Computed values

Compound  Space group  Method  Volume [Å³/atom]
Si2SeS3  Cccm  r2SCAN+rVV10  25.2